First-principles data

| crystal | case | functional | remark | ZPE(gas) − ZPE(crystal) [kJ mol⁻¹] |
|---|---|---|---|---|
| solid Sn(S2CNEt2)4 | molecular crystal, sp. gr. C2/c, Z(primitive) = 2 | rev-vdW-DF2 | this method missed its lab check on differences between like compounds | -6.0 |
| solid C9H18N3O6Sb (SMILES CN(C)C(=O)[O][Sb]([O]C(=O)N(C)C)[O]C(=O)N(C)C) | molecular crystal, space group P21/c, 4 formula units per primitive cell | rev-vdW-DF2 | this method missed its lab check on differences between like compounds | -6.6 |
| solid Fe(C5H4Cl)2 (C5H4Cl has SMILES Clc1cc[cH-]c1) | molecular crystal, sp. gr. C2/c, Z(primitive) = 2 | rev-vdW-DF2 | this method missed its lab check on differences between like compounds | -3.3 |
| solid Hf(C6H10NO)2(NEt2)2 (C6H10NO has SMILES CN=C(C)C=C(C)[O-]) | molecular crystal, space group C2/c, Z = 2 in the primitive cell, hypothetical structure based on the Zr analogue | rev-vdW-DF2 | this method missed its lab check on differences between like compounds | -3.2 |